DFT results

When Fe5Si3 in P6_3/mcm, #193 is calculated with r2SCAN+rVV10, the theoretical bandgap is 0.00 eV. Experiment gives it a band gap of 0 eV (metallic, no gap).

We ran DFT (LDA) on the (01-15) surface of SbAs in R3m and found that its surface energy per unit area is 0.46 J/m2.

When Ba3ZnTiWO9 in P6_3mc, #186 is calculated with HSE06, of the electrons alone, at long wavelengths, the linear birefringence is 0.013 and the refr. index is 2.028.

We ran r2SCAN+rVV10 on the (11-1) surface of ZrMoO4 in P2/c, #13 and found that its surface energy per unit area is 1.34 J/m2.

When the (100) surface of ZrSnSe3 in Pnma, #62 is calculated with r2SCAN+rVV10, the surface energy per unit area is 0.30 J/m2.

We ran DFT-r2SCAN on chalcopyrite lithium aluminum telluride and found that its net magnetization is 0.00 Bohr magnetons per atom.

When the (20-1) surface of LaAg4In3(SeO4)8 in C2/m, #12 is calculated with DFT-r2SCAN (remark: may be polar), the surface energy per unit area is 0.79 J/m2.

We ran r2SCAN+rVV10 on NaTl(SO4)2 in C2/m, #12 and found that its modulus of rigidity is 24 GPa and its Young's modulus E is 60 GPa.